formula, symmetry, case, method, strain-induced change in total energy [meV per atom], axial stress under uniaxial loading (tensile positive) [GPa]
PbSb2O6-type CaSb2O6, P-31m, +2.25% uniaxial strain along [1-100], DFT-PBEsol, 3.676, 4.038